Simulation summary

When ScTaB2 [Amm2] is calculated with r2SCAN, the electron-phonon coupling constant λ is 0.385 and the electrons' mean free path at 300 K is 6.109 nm.
We ran PBEsol on WMo [Fd-3m] and found that its electron-phonon coupling constant λ is 0.329 and its electrons' mean free path at 300 K is 13.82 nm.
When W2IrRh [Cmmm] is calculated with r2SCAN, the electron-phonon coupling constant λ is 0.354 and the electrons' mean free path at 300 K is 12.69 nm.
We ran PBEsol on TiAs [P63/mmc] (+3% uniaxial strain along [11-20]) and found that its electron-phonon coupling constant λ is 0.178 and its electrons' mean free path at 300 K is 7.145 nm.
We ran PBEsol on HfTiZn2 [Fm-3m] (remark: doubtful) and found that its electron-phonon coupling constant λ is 0.079 and its electrons' mean free path at 300 K is 19.11 nm.
When SrCaAuZn [Amm2] is calculated with r2SCAN, the electron-phonon coupling constant λ is 0.311 and the electrons' mean free path at 300 K is 8.801 nm.
When ScSi2 [Cmcm] is calculated with r2SCAN, the electron-phonon coupling constant λ is 0.441 and the electrons' mean free path at 300 K is 7.821 nm.
When cubic Zr2C is calculated with r2SCAN, the electron-phonon coupling constant λ is 0.161 and the electrons' mean free path at 300 K is 13.28 nm.